Computed values

According to rVV10, C3H3N7O3 (P-1) (+0.8% biaxial strain in the (100) plane) has a ΔE vs. the undeformed cell of 0.122 meV atom⁻¹ and an average in-plane stress (σxx + σyy)/2 (tensile > 0) of 0.212 GPa.

At the DFT-PBEsol level, CsRbLi2Br4 (Imm2) (+3.6% shear strain between [100] and [010]) shows a ΔE vs. the undeformed cell of 0.668 meV atom⁻¹ and a shear component of the stress tensor of 0.186 GPa.

According to DFT (r2SCAN), Gd2S3-type yttrium(III) oxide (uniaxially strained by -1% along [010]) has a ΔE vs. the undeformed cell of 1.342 meV atom⁻¹ and a uniaxial stress (tension positive) of -3.170 GPa.

At the r²SCAN+D3(BJ) level, C7H9NO2Se (P1, no. 1) ([001] axis strained by +2.4%, remaining dimensions unchanged) (remark: doubtful: a control may not isolate what it is meant to, or may not be quite as described) shows a ΔE vs. the undeformed cell of 0.553 meV atom⁻¹ and a uniaxial stress (tension positive) of 0.721 GPa.